When yttrium-site germanium next to a native oxygen interstitial in C-type yttrium oxide (charge +2, spin 1/2, on the Y site with 6 O at a mean 2.28 Å, about C1 symmetry, nucleus: Y with 7 O at 2.23 to 2.54 Å, 2.26 Å from the atom with the most spin) is calculated with r2SCAN on HSE06 geometries (remark: the isotropic part lacks core polarization), the ⁸⁹Y isotropic hyperfine coupling constant is 5.31 MHz and the Y-89 axial HFCC b (A∥ = a_iso + 2b) is 0.26 MHz.